How well do first-principles methods describe Be5Sc (P6/mmm)?

### Lattice constant a
| source | value | notes |
|---|---|---|
| r2SCAN | 4.537 Å | calculated |
| PBEsol | 4.495 Å | calculated |
| PBE | 4.522 Å | calculated |
| experiment | 4.55 Å | CaCu5 type |

### Density
| source | value | notes |
|---|---|---|
| PBEsol | 2.433 g/cm³ | calculated |
| r2SCAN | 2.39 g/cm³ | calculated |
| PBE | 2.396 g/cm³ | calculated |
| experiment | 2.381 g/cm³ | X-ray density |

### Lattice constant c
| source | value | notes |
|---|---|---|
| PBEsol | 3.512 Å | calculated |
| r2SCAN | 3.513 Å | calculated |
| PBE | 3.523 Å | calculated |
| experiment | 3.5 Å | CaCu5 type |